DFT results

monoclinic FeMnPd<sub>3</sub> [C2/m] by DFT-r2SCAN -> average Bader volume of Mn 10.9 Å³, average Bader volume of Fe 11.3 Å³, average Bader volume of Pd 16.6 Å³
triclinic Mo<sub>2</sub>RuSe<sub>4</sub> [P-1] by DFT-r2SCAN -> average Bader volume of Ru 14.5 Å³, average Bader volume of Mo 13.5 Å³, average Bader volume of Se 27.7 Å³
tetragonal AgMgScZr [P4mm] by DFT-r2SCAN -> average Bader volume of Sc 13.4 Å³, average Bader volume of Mg 10.1 Å³, average Bader volume of Zr 31.9 Å³, average Bader volume of Ag 29.4 Å³
hexagonal Cl<sub>2</sub>H<sub>12</sub>Sr<sub>7</sub> [P-6] by DFT-r2SCAN -> average Bader volume of Sr 18.7 Å³, average Bader volume of H 12.4 Å³, average Bader volume of Cl 29.0 Å³
PuAgNaCl₆ [P3̄1c] by r2SCAN+U -> average Bader volume of Na 9.1 Å³, average Bader volume of Ag 19.9 Å³, average Bader volume of Pu 18.1 Å³, average Bader volume of Cl 31.9 Å³
triclinic Al<sub>3</sub>B<sub>28</sub> [P1] by DFT-r2SCAN -> average Bader volume of Al 5.4 Å³, average Bader volume of B 8.1 Å³
trigonal LaMgPt<sub>2</sub>Si<sub>2</sub> [P-3m1] by DFT-r2SCAN -> average Bader volume of La 21.7 Å³, average Bader volume of Mg 5.2 Å³, average Bader volume of Pt 26.4 Å³, average Bader volume of Si 16.4 Å³
orthorhombic GeNNi<sub>2</sub>Sr [Cmcm] by DFT-r2SCAN -> average Bader volume of Sr 15.8 Å³, average Bader volume of Ni 13.3 Å³, average Bader volume of Ge 18.1 Å³, average Bader volume of N 12.9 Å³
tetragonal Ca<sub>2</sub>GeIr<sub>4</sub>P<sub>3</sub> [P-4m2] by DFT-r2SCAN -> average Bader volume of Ca 12.2 Å³, average Bader volume of Ir 20.3 Å³, average Bader volume of Ge 13.4 Å³, average Bader volume of P 15.1 Å³
monoclinic AgBr<sub>5</sub>CeRb [C2/c] by r2SCAN+U -> average Bader volume of Rb 31.2 Å³, average Bader volume of Ag 25.2 Å³, average Bader volume of Ce 21.2 Å³, average Bader volume of Br 43.3 Å³
cubic AsCe [Fm-3m] by r2SCAN+rVV10 -> average Bader volume of Ce 21.8 Å³, average Bader volume of As 33.7 Å³
orthorhombic Fe<sub>3</sub>Pt<sub>13</sub> [Amm2] by DFT-r2SCAN -> average Bader volume of Fe 10.0 Å³, average Bader volume of Pt 16.1 Å³
tetragonal AuHg<sub>2</sub>InS<sub>4</sub> [I-42m] by r2SCAN+rVV10 -> average Bader volume of Hg 24.9 Å³, average Bader volume of Au 25.8 Å³, average Bader volume of In 19.2 Å³, average Bader volume of S 25.8 Å³
Y2Rh5Sb2 [P4/mmm] by DFT-r2SCAN -> average Bader volume of Y 15.0 Å³, average Bader volume of Rh 19.6 Å³, average Bader volume of Sb 21.7 Å³
rhombohedral BiMgO<sub>3</sub> [R-3] by DFT-r2SCAN -> average Bader volume of Bi 15.5 Å³, average Bader volume of Mg 5.0 Å³, average Bader volume of O 15.6 Å³
triclinic B<sub>2</sub>BaS<sub>6</sub>Te<sub>2</sub> [P-1] by r2SCAN+rVV10 -> average Bader volume of Ba 27.4 Å³, average Bader volume of B 4.8 Å³, average Bader volume of Te 33.4 Å³, average Bader volume of S 31.6 Å³
monoclinic CNa<sub>2</sub>O<sub>7</sub>PTl [P2<sub>1</sub>/m] by DFT-r2SCAN -> average Bader volume of Na 8.9 Å³, average Bader volume of Tl 15.8 Å³, average Bader volume of C 3.5 Å³, average Bader volume of P 2.9 Å³, average Bader volume of O 16.8 Å³
tetragonal InNb<sub>2</sub>Zn [P4/mmm] by DFT-r2SCAN -> average Bader volume of Nb 17.2 Å³, average Bader volume of Zn 16.2 Å³, average Bader volume of In 20.2 Å³
trigonal Ba<sub>2</sub>F<sub>11</sub>V<sub>2</sub>Y [P3<sub>2</sub>] by r2SCAN+U -> average Bader volume of Ba 23.8 Å³, average Bader volume of Y 12.3 Å³, average Bader volume of V 10.7 Å³, average Bader volume of F 14.2 Å³
orthorhombic Fe<sub>2</sub>GaZr<sub>6</sub> [Immm] by DFT-r2SCAN -> average Bader volume of Zr 18.7 Å³, average Bader volume of Fe 20.7 Å³, average Bader volume of Ga 25.5 Å³
Ca2NiGa7 [P-4m2] by DFT-r2SCAN -> average Bader volume of Ca 14.3 Å³, average Bader volume of Ni 17.4 Å³, average Bader volume of Ga 20.1 Å³
HfRh6Ge3P [P-6m2] by DFT-r2SCAN -> average Bader volume of Hf 14.7 Å³, average Bader volume of Rh 15.8 Å³, average Bader volume of Ge 13.4 Å³, average Bader volume of P 11.7 Å³
monoclinic CeK<sub>2</sub>O<sub>8</sub>P<sub>2</sub> [P2<sub>1</sub>/c] by DFT-r2SCAN -> average Bader volume of K 18.3 Å³, average Bader volume of Ce 15.2 Å³, average Bader volume of P 2.8 Å³, average Bader volume of O 15.0 Å³
cubic CuInTh [F-43m] by DFT-r2SCAN -> average Bader volume of Th 25.5 Å³, average Bader volume of Cu 19.9 Å³, average Bader volume of In 28.3 Å³